First-principles data

tetragonal germania, vacant O site paired with a N-on-O substitution (VO–NO), q = -1 by r2SCAN (remark: such values missed their lab check) → ΔE_B(O 1s) w.r.t. perfect bulk (initial-state approx., 1 atom, 2.6 Å from defect center) -0.27 eV, ΔE_B(O 1s) w.r.t. perfect bulk (initial-state approx., 1 atom, 2.7 Å from defect center) -0.43 eV, ΔE_B(Ge 2p) w.r.t. perfect bulk (initial-state approx., 1 atom, 2.7 Å from defect center) -0.61 eV, ΔE_B(O 1s) w.r.t. perfect bulk (initial-state approx., 1 atom, 2.9 Å from defect center) -0.01 eV, ΔE_B(Ge 2p) w.r.t. perfect bulk (initial-state approx., 1 atom, 2.9 Å from defect center) -0.54 eV, ΔE_B(O 1s) w.r.t. perfect bulk (initial-state approx., 1 atom, 3.3 Å from defect center) -0.29 eV